Simulation summary

According to r2SCAN, Gd2RhIr (Fm-3m) has a density of 12.35 g/cm3, a signed distance to the hull of all other phases (positive above) of -3 meV/atom, a cohesive energy Ec of 5.95 eV/atom and an electronic density of states at the Fermi level N(EF) of 0.27 per eV per atom.

According to HSE06, mullite-type Al5O6(BO3) has a calculated band-gap energy of 6.79 eV.

At the r2SCAN level, a (411)-oriented surface of Sr3Ag4Ga4 (Immm) shows an E_surf of 0.66 J/m2.

According to r2SCAN, Mg2Si2AsP3 (C2) (temperature: 300) has a c-axis lattice thermal conductivity at 300 K from the Boltzmann transport equation with r2SCAN of 20.40 W m⁻¹ K⁻¹.